Calculated properties

With hybrid DFT (HSE06), we obtain for Co2Ga2Ge [P-3m1, #164] a computed band gap of 0.0 eV.